Simulation summary

formula & space group & system & functional & remark & formation energy ΔE_f with the Fermi level at the center of the bandgap [eV] \\
\hline
magnesium metasilicate ilmenite & - & magnesium interstitial, growth conditions most conducive to defect formation & r2SCAN with HSE06 band edges & further charges may be stable & 2.80 \\
trilithium heptaphosphide & #19 & phosphorus-site sulfur, 4a site at x = 0.03, y = 0.93, z = 0.23, growth conditions giving the lowest defect formation energy & r2SCAN with HSE06 band edges & further charges may be stable & 2.17 \\
Zn4Se3S & R3m & S vacancy, in the growth that favours it most & r2SCAN with HSE06 band edges & further charges may be stable & 1.95 \\
type-II clathrate germanium & #227 & substitutional indium impurity, 96g (0.07, 0.07, 0.37), in the defect's most favourable growth limit & r2SCAN with HSE06 band edges & - & 1.09 \\